formula	case	theory	remark	result
the aqueous cleavage of the Si-O bond of Si(OH)3-OSi(NH2)3 (a cluster model of silicon oxynitride) by water (helped by H3PO4)	3 further explicit waters, etchant at 1 mol/L, associative path	LC-ωPBE-D3(BJ)/SMD//B3LYP-D4	this method missed its lab check	Gibbs energy of the reactant complex relative to the separated reactants (25 °C) -22.7 kJ/mol; Gibbs energy of the first transition state relative to the separated reactants (Si-O forms and 2 H transfers, 25 °C) 33.6 kJ/mol; Gibbs energy of the first intermediate relative to the separated reactants (adduct, 25 °C) 28.8 kJ/mol; Gibbs energy of the second intermediate relative to the separated reactants (adduct, 25 °C) 58.5 kJ/mol; Gibbs energy of the product complex relative to the separated reactants (25 °C) -11.8 kJ/mol
Si–Si bond rupture in aqueous medium with HF as the etching species (silicon represented by the cluster Si(SiH$_{3}$)(OH)$_{2}$–SiH$_{3}$)	2 extra explicit H2O, [etchant] = 1 M, associative pathway	ωB97M-V/C-PCM//B3LYP-D4	this method missed its lab check	Gibbs energy of the reactant complex relative to the separated reactants (25 °C) 21.2 kJ/mol; Gibbs energy of the first transition state relative to the separated reactants (Si-F forms and 2 H transfers, 25 °C) 70.3 kJ/mol; Gibbs energy of the intermediate relative to the separated reactants (adduct, 25 °C) 63.6 kJ/mol; Gibbs energy of the second transition state relative to the separated reactants (Si-Si breaks and 2 H transfers, 25 °C) 92.1 kJ/mol; Gibbs energy of the product complex relative to the separated reactants (25 °C) -116.2 kJ/mol